Formula; Space group; System; Theory; Remark; Result
Ga5N4P; I-4m2; -0.5% biaxial strain in the (001) plane; SevenNet-0 (machine-learned potential); -; "energy relative to the unstrained structure 0.320 meV per atom; avg. in-plane stress (+ = tension) -0.762 GPa"
VZrInAl; P4mm; -; r2SCAN; doubtful; mean Fermi velocity ⟨vF⟩ 3.284 10⁵ m/s
CdCu₂O₃; #65; -; MACE-MPA-0 (machine-learned potential); without LO-TO splitting; top zone-centre optical mode 522 cm^-1
Pt₆CoSi₇; #123; -; r2SCAN; without LO-TO splitting; top zone-centre optical mode 404 cm^-1
RhCo₃O; #221; -; PBEsol; -; "density 9.264 g cm⁻³; avg. NN distance rNN 2.034 angstrom; a-axis lattice constant 3.756 angstrom; mean bond length between the O site and its 6 nearest neighbours 1.878 angstrom"
InBi₃STe₅; #8; -; r2SCAN+rVV10; -; mean atomic volume 34 Å³ per atom
AgPtCuAl₅; #99; -0.75% uniaxial strain along [001]; PBEsol; -; mean atomic volume 15 Å³ per atom
K2PdHg2Cl8; C2/m; -; PET-OMat-S (machine-learned potential); -; ΔEf -1.2 eV per atom
Mo₅Ni₂; #12; at 9 GPa; r2SCAN+rVV10; -; electronic DOS in a window of about ±0.2 eV centered on the Fermi energy 0.755 states/eV per atom
Ca₂Al₂S₅; #164; -; PET-MAD-S 1.6+D3(BJ) (machine-learned potential); -; mean atomic volume 22 Å³ per atom
KMgCuSe2; P2/c; on the lattice of KMgCuS2; HLE16; -; directionally averaged hole effective mass (harmonic mean) 1.282 m_0
MnIr₂Sn₄; #166; on the lattice of MnIr2Al4; PBEsol+DMFT; -; "largest local d moment surviving at long times in the paramagnet 0.216 μB; maximum equal-time d-shell moment 1.819 μB; QP mass enhancement 1.204"
AuGaTe₂; #122; -; HSE06; doubtful: the gap is so narrow that the bands may be inverted; conduction-band effective mass 0.02 m_0
LuInCr₂O₈; #164; -; PBEsol; -; ΔEf -2.1 eV per atom
double perovskite MgLa₂GeO₆; -; -3% biaxial strain in the (0001) plane; PBEsol; -; avg. in-plane stress (+ = tension) -11.26 GPa
Zr3VC3N; R3m; -; SG4; -; mean atomic volume 11 Å³ per atom